DFT results

Q: What does DFT-r2SCAN give for GaZr₂ [P6₃/mmc, hexagonal]?
A: The spin polarization of the current (negative for minority spin) is 0.0 %, the minimum plasma energy ħω_p over all directions is 3.25 eV, the maximum plasma frequency over all directions is 5.40 eV, the electron mean free path–resistivity product λρ_0 is 11.8 10⁻¹⁶ Ω m², the best-axis ρλ product is 7.4 10⁻¹⁶ Ω m² and the ρλ along the worst axis is 16.9 10⁻¹⁶ Ω m².

Q: What does DFT-r2SCAN give for D019 SnNi₃?
A: The spin polarization of the current (negative for minority spin) is 0.0 %, the minimum plasma energy ħω_p over all directions is 3.37 eV, the maximum plasma frequency over all directions is 5.25 eV, the electron mean free path–resistivity product λρ_0 is 12.8 10⁻¹⁶ Ω m², the best-axis ρλ product is 7.6 10⁻¹⁶ Ω m² and the ρλ along the worst axis is 19.4 10⁻¹⁶ Ω m².

Task: estimate the r²SCAN+rVV10 result for Re4Al11 [P-1].
Answer: spin polarization of the current (negative for minority spin) 0.0 %, √⟨v_F²⟩ 2.46 10⁵ m/s, minimum plasma energy ħω_p over all directions 1.23 eV, electron mean free path–resistivity product λρ_0 44.3 10⁻¹⁶ Ω m², best-axis ρλ product 35.9 10⁻¹⁶ Ω m² and ρλ along the worst axis 74.2 10⁻¹⁶ Ω m²

Q: What does DFT-r2SCAN give for Co₃Ge₄ [I4₁22, tetragonal]?
A: The spin polarization of the current (negative for minority spin) is 99 %, the minimum plasma energy ħω_p over all directions is 2.37 eV, the maximum plasma frequency over all directions is 2.69 eV, the electron mean free path–resistivity product λρ_0 is 30.1 10⁻¹⁶ Ω m², the best-axis ρλ product is 27.9 10⁻¹⁶ Ω m² and the ρλ along the worst axis is 35.6 10⁻¹⁶ Ω m².

Task: estimate the DFT-r2SCAN result for Be₂CuCo [P4/mmm, tetragonal].
Answer: spin polarization of the current (negative for minority spin) 0.0 %

Q: What does r²SCAN+D4 give for RhTe₃ [C2/m, monoclinic]?
A: The spin polarization of the current (negative for minority spin) is 0.0 %, the √⟨v_F²⟩ is 3.35 10⁵ m/s, the minimum plasma energy ħω_p over all directions is 0.65 eV, the max. plasma freq. is 3.29 eV, the electron mean free path–resistivity product λρ_0 is 45.9 10⁻¹⁶ Ω m² and the best-axis ρλ product is 17.8 10⁻¹⁶ Ω m².

Q: What does DFT-PBEsol give for NbNi2Ir [Pmmn]?
A: The spin polarization of the current (negative for minority spin) is 0.0 % and the plasma energy ratio max(ħω_p)/min(ħω_p) is 1.02.

Q: What does DFT-r2SCAN give for MgSr₂Si [P4/nmm, tetragonal]?
A: The spin polarization of the current (negative for minority spin) is 0.0 %, the minimum plasma energy ħω_p over all directions is 0.17 eV, the maximum plasma frequency over all directions is 2.23 eV, the electron mean free path–resistivity product λρ_0 is 51.9 10⁻¹⁶ Ω m², the best-axis ρλ product is 34.9 10⁻¹⁶ Ω m² and the √⟨v_F²⟩ is 3.09 10⁵ m/s.